PBE+D3(BJ) gives TiSnSe4 [P2/m, no. 10] (lattice fixed to that of ZrSnSe4) a density of states at the Fermi level of 0.291 states/eV per atom.

PBE gives NiSi2 [Fm-3m] a density of states at the Fermi level of 0.303 states/eV per atom, a mean Fermi velocity of 6.930 10⁵ m/s, a shear modulus (Hill average) of 48.77 GPa, a Young's modulus (Hill average) of 131.4 GPa, an elastic constant C11 of 180.6 GPa and an elastic constant C12 of 124.6 GPa.

WC predicts that face-centered cubic elemental tantalum has a density of states at the Fermi level of 1.167 states/eV per atom and a mean Fermi velocity of 5.916 10⁵ m/s.

LDA predicts that CdGeS2 [I4/mcm, no. 140] has a density of states at the Fermi level of 0.352 states/eV per atom.

PBE gives HfMoP2 [Imm2] a density of states at the Fermi level of 0.151 states/eV per atom and a mean Fermi velocity of 3.071 10⁵ m/s.

LDA gives NiZnSn2 [P-3m1, no. 164] a density of states at the Fermi level of 0.367 states/eV per atom, a mean Fermi velocity of 9.223 10⁵ m/s, a shear modulus (Hill average) of 46.76 GPa, a Young's modulus (Hill average) of 122.2 GPa, an elastic constant C11 of 159.2 GPa and an elastic constant C12 of 87.28 GPa.

PBE gives Sc3AlN [Pm-3m, no. 221] (lattice fixed to that of Sc3InN) a density of states at the Fermi level of 0.523 states/eV per atom.

LDA predicts that CaGa2 [I41/amd, no. 141] has a density of states at the Fermi level of 0.526 states/eV per atom.